{"compound": "LaMoO3", "space_group": "Pnma", "system": "temperature: 300", "method": "r2SCAN+U", "four-phonon contribution to the total scattering rate of heat-carrying phonons at room temperature (BTE, r2SCAN+U) [%]": 8.8, "Λ50 (r2SCAN+U phonon BTE, 300 K) [nm]": 40.8}